Q: What does PBEsol give for the S<sub>Se</sub> defect (3-fold site) in CuPt<sub>4</sub>Se<sub>8</sub> (R-3m, No. 166) (on 1 of 16 sublattice sites)?
A: The substitution energy is -0.01 eV.

Q: What does LDA give for the H<sub>O</sub> defect (site 2 of 4) in BiIO<sub>4</sub> (Pca2<sub>1</sub>, No. 29) (on 1 of 16 sublattice sites) (remark: doubtful: it includes the strain energy of another functional's geometry)?
A: The substitution energy is 3.24 eV.

Q: What does PET-OMAD-S (machine-learned potential) give for the As<sub>Si</sub> defect in Ni<sub>3</sub>CoSi<sub>8</sub> (Fmmm, No. 69) (on 1 of 16 sublattice sites)?
A: The substitution energy is 1.08 eV.

Task: estimate the SOGGA11 result for vanadium replacing Cr in Fe<sub>5</sub>Cr<sub>4</sub> (I4/mmm, No. 139) (on 1 of 12 sublattice sites) (remark: doubtful: it includes the strain energy of another functional's geometry).
Answer: substitution energy -0.79 eV

Task: estimate the vdW-DF2 result for C substituting for P in Sc8P3S4O (R-3m) (1 in 6) (remark: doubtful: it includes the strain energy of another functional's geometry).
Answer: substitution energy 0.85 eV

Task: estimate the rVV10 result for Y substituting for Zr in ZrRuI6 (P31m) (1 in 6).
Answer: substitution energy -0.80 eV

Task: estimate the MACE-MPA-0+D3(BJ) (machine-learned potential) result for the Cd<sub>Zn</sub> defect in AlZn<sub>2</sub>AgS<sub>4</sub> (I-42m, No. 121) (on 1 of 8 sublattice sites).
Answer: substitution energy 0.39 eV

Q: What does LDA give for the Ge<sub>Al</sub> defect (next to 2 Al) in Al<sub>3</sub>CuY<sub>3</sub> (P-1, No. 2) (on 1 of 12 sublattice sites) (remark: doubtful: it includes the strain energy of another functional's geometry)?
A: The substitution energy is -1.49 eV.

Task: estimate the r2SCAN+D3(BJ)-ATM result for the As<sub>O</sub> defect (site 2 of 2) in Ag<sub>4</sub>TeO<sub>4</sub>S (P2<sub>1</sub>3, No. 198) (on 1 of 16 sublattice sites).
Answer: substitution energy 3.75 eV

Task: estimate the r2SCAN+rVV10 result for the O<sub>N</sub> defect (site 2 of 2) in MgCN<sub>2</sub> (Pnma, No. 62) (on 1 of 16 sublattice sites).
Answer: substitution energy -0.34 eV

Q: What does r2SCAN give for the Cl<sub>O</sub> defect in InRuBa<sub>2</sub>O<sub>6</sub> (Fm-3m, No. 225) (on 1 of 18 sublattice sites) (remark: not the ground state)?
A: The substitution energy is 2.31 eV.

Task: estimate the r2SCAN result for the Ga<sub>Al</sub> defect (site 2 of 2) in Al<sub>2</sub>CuAg<sub>3</sub> (P3m1, No. 156) (on 1 of 8 sublattice sites).
Answer: substitution energy 0.15 eV

Q: What does PBEsol give for the Pt<sub>Zn</sub> defect in Al<sub>2</sub>ZnO<sub>4</sub> spinel (Fd-3m, No. 227) (on 1 of 4 sublattice sites)?
A: The substitution energy is 6.32 eV.

Task: estimate the PBEsol result for the Ga<sub>B</sub> defect in In<sub>2</sub>Ru<sub>2</sub>LaB (P4/mmm, No. 123) (on 1 of 4 sublattice sites).
Answer: substitution energy 0.09 eV

Task: estimate the LDA result for H substituting for O (4-fold site) in HfO2 (Pca21) (1 in 16) (remark: doubtful: it includes the strain energy of another functional's geometry).
Answer: substitution energy 6.53 eV

Q: What does HSE06 give for W substituting for Mo in MoCuAl4 (P4/mmm) (1 in 4)?
A: The substitution energy is 0.60 eV.

Task: estimate the r2SCAN result for B substituting for Cu in T′-La2CuO4 (I4/mmm) (1 in 5).
Answer: substitution energy -3.91 eV

Q: What does mBEEF give for Re substituting for Ti in TiO2-II (Pbcn) (1 in 8) (remark: doubtful: it includes the strain energy of another functional's geometry)?
A: The substitution energy is 6.52 eV.

Q: What does PET-OMat-S (machine-learned potential) give for the Re<sub>Mn</sub> defect in Pd<sub>9</sub>MnTi<sub>2</sub> (P4/mmm, No. 123) (on 1 of 4 sublattice sites)?
A: The substitution energy is 1.90 eV.

Task: estimate the HSE06 result for Sn substituting for Zn in Zn2PN3 (Cmc21) (1 in 12).
Answer: substitution energy 4.07 eV

Q: What does rVV10 give for the Bi<sub>Ta</sub> defect in TaZr<sub>3</sub>S<sub>8</sub> (R-3m, No. 166) (on 1 of 4 sublattice sites)?
A: The substitution energy is 1.94 eV.

Task: estimate the SOGGA result for the Al<sub>Si</sub> defect in Ti<sub>2</sub>Zr<sub>2</sub>GeSi (P4mm, No. 99) (on 1 of 4 sublattice sites).
Answer: substitution energy 1.91 eV

Q: What does HSE06 give for the Sb<sub>Nb</sub> defect in B1 NbC (on 1 of 16 sublattice sites)?
A: The substitution energy is 6.37 eV.

Task: estimate the PET-OMat-S (machine-learned potential) result for Sb substituting for Nb (site 1 of 2) in CoNb3S6 (P6322) (1 in 12).
Answer: substitution energy 4.67 eV

Q: What does MACE-MPA-0+D3(BJ) (machine-learned potential) give for the Y<sub>Nb</sub> defect in rhombohedral perovskite NbKO<sub>3</sub> (on 1 of 7 sublattice sites)?
A: The substitution energy is 1.55 eV.

Q: What does PET-OMat-S (machine-learned potential) give for the Co<sub>Ni</sub> defect in NiCaBa<sub>3</sub> (R-3m, No. 166) (on 1 of 7 sublattice sites)?
A: The substitution energy is 0.99 eV.

Q: What does r2SCAN give for the Hf<sub>Ti</sub> defect (site 2 of 3) in ZnRu<sub>6</sub>Ti<sub>5</sub> (C2/m, No. 12) (on 1 of 10 sublattice sites)?
A: The substitution energy is 0.13 eV.

Q: What does PBEsol give for Ge substituting for Al in In2AlAs3 (Cm) (1 in 5) (remark: doubtful)?
A: The substitution energy is 1.24 eV.

Task: estimate the r2SCAN+rVV10 result for the Mg<sub>Na</sub> defect in HfAg<sub>3</sub>NaS<sub>4</sub> (P-43m, No. 215) (on 1 of 4 sublattice sites).
Answer: substitution energy 1.75 eV

Q: What does HSE06 give for the In<sub>Hg</sub> defect (next to 1 S and 3 Se) in Hg<sub>3</sub>SSe<sub>2</sub> (Cm, No. 8) (on 1 of 18 sublattice sites)?
A: The substitution energy is -0.53 eV.

Task: estimate the HSE06 result for the Zr<sub>Al</sub> defect in AlB<sub>2</sub> (P6/mmm, No. 191) (on 1 of 18 sublattice sites) (remark: doubtful).
Answer: substitution energy -1.95 eV

Task: estimate the r2SCAN+rVV10 result for the P<sub>O</sub> defect (next to 2 Ca and 3 Ti) in Ti<sub>2</sub>CaO<sub>4</sub> (Cmcm, No. 63) (on 1 of 24 sublattice sites).
Answer: substitution energy 6.89 eV